Simulation summary

At the HISS level, a neutral fluorine vacancy (site 5 of 6) in a sheet of CaSb2F12 (supercell of 30 atoms) (remark: doubtful) shows a valence band maximum below the vacuum level of 9.2 eV.
At the HSE06 hybrid DFT level, Sc6Se2S3 (space group C2/m) shows a computed energy band gap of 0.0 eV.
At the DFT (PBEsol) level, the (100) surface of SrMgAg (space group P4/nmm) (6.8 Å film) shows a surface energy γ of 0.7 J m⁻².
At the r2SCAN meta-GGA level, Hf substituting for Zr in Zr2Pd9Al (space group P4/mmm) (1 in 4) shows a substitution energy of -0.1 eV.
According to optB88-vdW, the WP2(010) surface (space group C2/m) (film thickness 6.3 Å) has an average DOS within approximately ±0.2 eV of the Fermi level of 0.580 states/eV per atom.
According to DFT (PBEsol), the Hf3Zn2(101) surface (space group P4/mmm) (film thickness 6.3 Å) has a workfunction of 4.2 eV.
According to HSE06 hybrid DFT, lithium on the zinc site (8-fold site) in Ca2Ag4Zn3Al (space group C222) (on 1 of 9 sublattice sites) (remark: doubtful) has an average DOS within approximately ±0.4 eV of the Fermi level of 0.350 states/eV per atom.
According to HSEsol, the GeSc2Te4(100) surface (space group I-4m2) (film thickness 5.8 Å) has an electron affinity of 3.9 eV.
According to MS-B86bl, Mg4Rh8AlSi3 (space group Pm-3m) (remark: doubtful: it includes the strain energy of another functional's geometry) has an E_form of -0.8 eV atom⁻¹.
According to r2SCAN+rVV10, a freestanding sheet of MnTeMoO6 has an electron affinity of 4.8 eV.
At the r2SCAN meta-GGA level, Ti5VAg8 (space group Cmmm) (remark: not the ground state; doubtful: the cell and its end members may not have kept one structure) shows a mixing energy relative to Ti3Ag4 and V3Ag4 in the I4/mmm structure of 13.24 meV/atom.
At the r2SCAN meta-GGA level, a (101) film of Mg2Pt4Pd2B (about 9 Å thick ({111} on the underlying cubic axes), with Cd for the outermost Mg) shows a workfunction of 5.0 eV.
According to SOGGA, Mn4AlGa3Ge4 (space group I4mm) has a magnetic moment per atom of 0.6 μB/atom.
According to HSE06 hybrid DFT, the Au8Al(100) surface (space group C2/m) (film thickness 8.8 Å) (remark: doubtful) has a workfunction of 4.9 eV.
At the r2SCAN+SOC level, hafnium on the uranium site in UReB3 (space group P63/mmc) (on 1 of 6 sublattice sites) shows an average DOS within approximately ±0.4 eV of the Fermi level of 0.508 states/eV per atom.
At the BEEF-vdW level, Co5CuGa4 (space group P4/mmm) shows a magnetic moment per atom of 0.1 μB/atom.